We ran DFT (PBEsol) on Hf4CN2 (Cmme) (+1.6% biaxial strain in the (001) plane) (remark: doubtful) and found that its E_strained − E_unstrained is 8.058 meV/atom.

When YGe2SbTe5 (P3m1) is calculated with DFT (PBEsol) (remark: doubtful: it includes the strain energy of another functional's geometry), the ΔE_f is -0.47 eV/atom.

When NaMnTlO3 (Fddd) is calculated with PBE+U, the net magnetic moment μ is 0.00 μ_B/atom.

We ran DFT (PBEsol) on beta-SiC (+2.4% strain applied along the [001] axis) (remark: doubtful) and found that its directional harmonic mean hole mass ⟨1/m_h*⟩⁻¹ is 0.496 mₑ. As measured, unstrained SiC (3C, F-43m) has a hole mass of 0.45 m_e.

We ran DFT (PBEsol) on MoCoSi4 (R-3m) (at a pressure of 10 GPa) and found that its volume is 13.3 Å³ per atom.

We ran DFT (PBEsol) on Cs2Pb2Br5I (Cmmm) ((010)-plane biaxial strain: -0.8%) and found that its first-shell I bond distance (max.) is 3.141 Å and its out-of-plane strain ε_⊥ for the (010) orientation is 0.238 %.

When NiPb3P4 (I-42m) (at 4 GPa) is calculated with DFT-LDA, the density of electronic states g(E) within roughly 0.2 eV on either side of the Fermi level is 0.148 states/eV per atom.

We ran PET-OMat-S (machine-learned potential) on Ni2PAs (Amm2) (+4.5% strain along the [010] axis, no transverse cell relaxation) and found that its E_strained − E_unstrained is 16.88 meV/atom and its stress along the uniaxial loading direction (positive for tension) is 8.665 GPa.

We ran PW91 on a 2D form of InSbTe3 (in-plane ε_xx = ε_yy = -1.5%) and found that its theoretical band-gap energy is 0.21 eV.

When InBPSb (R3m) is calculated with PBEsol+D3(BJ), the effective mass of electrons is 0.30 mₑ.

We ran SevenNet-l3i5 (machine-learned potential) on Cs2SnGeI6 (P4/m) (-1% strain applied along the [001] axis) and found that its volume is 45.9 Å³ per atom.

We ran DFT (PBEsol) on Co2SnWO7 (Cm) and found that its ΔE_f is -1.35 eV/atom.